Simulation summary

HSE06 on r2SCAN geometries run on amorphous ternary oxide containing gallium and zinc in a mole ratio of 1 to 1, O atom (bonded to 2 Ga and 1 Zn at 1.84 to 2.12 Å), quenched sample no. 2, free of defects (remark: such values missed their lab check; a learned potential made the glass) finished: C_Q (e²qQ/h) of ¹⁷O = 5.95 MHz